Calculated properties

Within PBE, Sn$_{2}$Ti$_{9}$B$_{2}$S$_{6}$ (P$\bar{6}$m2) is found to have a shear modulus μ of 95 GPa and a Young's modulus of 231 GPa.
Within PBE, RuP$_{4}$ (C2/c) is found to have a shear modulus μ of 103 GPa and a Young's modulus of 251 GPa.